[r2SCAN] B2 IrGa, species: O2: energy given off on taking up O2 = 5.78 eV per molecule, mass that the first step takes up as O2 = 9.2 %
[r2SCAN] Pd4P (space group P-421c, no. 114), species: O2: energy given off on taking up O2 = 4.53 eV per molecule, mass that the first step takes up as O2 = 2.9 %
[r2SCAN] Y5Ni2Pb (space group I4/mcm, no. 140), species: O2: energy given off on taking up O2 = 12.76 eV per molecule, mass that the first step takes up as O2 = 4.2 %
[r2SCAN] CoPt4CuAl2 (space group Amm2, no. 38), species: O2: energy given off on taking up O2 = 8.42 eV per molecule, mass that the first step takes up as O2 = 0.7 %
[r²SCAN+D4] HfS2 (space group P63mc), species: O2: energy given off on taking up O2 = 6.48 eV per molecule, mass that the first step takes up as O2 = 3.3 %